Computed values

HgBi2 [Fmmm] was studied in PBEsol, where its ρ_calc equals 11.64 g cm⁻³, its average distance from each atom to its closest neighbor equals 3.050 angstrom, its a equals 5.738 angstrom, its b-axis lattice constant equals 9.966 angstrom, its lattice constant c equals 12.35 angstrom and its ⟨dNN⟩ (Hg site, 6-fold coordination) equals 3.263 angstrom.
Within revPBE, Mg4GeSiO8 [P3m1] is found to have a volume per atom of 11.5 Å3/atom.
Cs2HfS3 [P21/m] (-2.25% strain along [001], no Poisson relaxation) was studied in HSE06@PBE, where its theoretical Eg equals 2.51 eV.
Within GLLB-SC, BaZrO2Cl2 [P4mm] (at a pressure of 4 GPa) (remark: doubtful) is found to have a harmonic mean of the directional hole effective masses of 1.857 m₀.
Within PBEsol, La2WO6 [I-42m] (+2% biaxial strain in (001), no Poisson relaxation) is found to have a theoretical minimum vertical band gap of 4.187 eV.
Re2SSe3 [P-3m1] was studied in PBE+D3(BJ), where its compression modulus equals 45 GPa.
Within PBEsol, MgZn4O5 [P3m1] (+1% biaxial strain in (0001), no Poisson relaxation) is found to have a theoretical Eg of 0.89 eV. In the lab, Zn0.8Mg0.2O (alloy, wurtzite, P63mc) shows an optical gap of 3.75 eV (film, 300 K, nominal composition, Mg fraction 0.1725 by EDX, Tauc plot of absorption).
AlAg [R-3m] (using the AlCu cell parameters) was studied in PBE, where its mean density of states in a window of roughly ±0.2 eV centred on EF equals 0.318 states/eV per atom.